Simulation summary

Q: What does DFT-PBEsol give for GaInO3(11-20) in #161 (5.3 Å film)?
A: The electron affinity is 5.37 eV.

Task: estimate the WC result for IrO4W(010) in #65 (6.8 Å film) (remark: doubtful: it includes the strain energy of another functional's geometry).
Answer: surface energy 1.31 J/m2

Q: What does DFT-PBEsol give for a thin (001)-oriented layer of Ti (titanium) (about 12 Å thick, with Ag for the outermost Ti)?
A: The density of states within about 0.2 eV of the Fermi level is 1.171 states/eV per atom.

Q: What does DFT-PBE give for 211 MAX phase AlCZr2?
A: The density of states within about 0.4 eV of the Fermi level is 0.404 states/eV per atom.

Task: estimate the DFT-PBEsol result for Ge2PdPt(100) in #31 (3.7 Å film).
Answer: mean distance to the nearest neighbour 2.513 Å, distance between the film's outermost nuclei 2.774 Å and shortest distance between two atoms 2.513 Å

Q: What does PBE+D3(BJ) give for the point defect v(Se)× in trigonal elemental selenium in #154 (27-atom cell)?
A: The mean outward shift of the defect site's first shell of neighbours is -0.214 Å and the largest shift of a host atom is 0.253 Å.

Task: estimate the DFT-PBEsol result for the (111) facet of NiSi2 (nickel disilicide) in #225 (12.4 Å film).
Answer: surface energy 1.21 J/m2

Task: estimate the DFT-PBEsol result for GeLa2Li2Si2 in #36.
Answer: energy of formation -0.67 eV/atom

Task: estimate the DFT-PBE result for the (110) surface of CoNiSi2 in Pmm2 (6.6 Å film).
Answer: mean distance to the nearest neighbour 2.312 Å, distance between the film's outermost nuclei 4.439 Å and shortest distance between two atoms 2.233 Å

Task: estimate the RPBE result for the (110) facet of NbP (niobium monophosphide) in #109 (3.5 Å film) (remark: doubtful: it includes the strain energy of another functional's geometry).
Answer: surface energy 1.95 J/m2

Q: What does DFT-PBE give for beta-carborundum(110) (12.3 Å film, hydrogen-capped)?
A: The electron affinity is 3.25 eV.

Q: What does DFT-PBE give for NaLiN2O6 in R-3?
A: The mean electron mass is 2.93 m_e.